Calculations on SrBi2Cu2O4Te2 (I4/mmm) with r2SCAN+rVV10 yield an imaginary dielectric function ε_2 (interband only) at 0.5 eV of 7.4, an imaginary dielectric function ε_2 (interband only) at 0.75 eV of 24, an imaginary dielectric function ε_2 (interband only) at 1 eV of 11, an imaginary dielectric function ε_2 (interband only) at 1.25 eV of 3.5, an imaginary dielectric function ε_2 (interband only) at 1.5 eV of 2.3 and an imaginary dielectric function ε_2 (interband only) at 2 eV of 1.3.